Calculated properties

Formula  Space group  Method  Electron effective mass [m0]
Cd3ZnS3Se  Pm  r2SCAN  0.15